bare Cu(111), surface Cu atom (bonded to 9 Cu, and to Si of the adsorbate; level with the adsorbate-free surface's top heavy atom; Cu-Cu 2.48 to 2.61 Å, Cu-adsorbate Si 2.27 Å; one of 2 alike) beside intact adsorbed SiCl2, coverage 1.14 per nm² / r2SCAN ΔSCF on r2SCAN+rVV10 geometries (remark: its lab check passed, but had no case like this; at best metastable, as a reacted form is lower) / binding energy E_b of the copper 2p3/2 level with respect to the Fermi energy after calibration to one experimental line: 933.13 eV / Cu 2p3/2 relative binding energy (substrate line set to zero): 0.33 eV / Cu 2p3/2 BE shift from the substrate line (initial-state part only): 0.48 eV / final-state relaxation term in BE(Cu 2p3/2) − BE(substrate Cu 2p3/2): -0.15 eV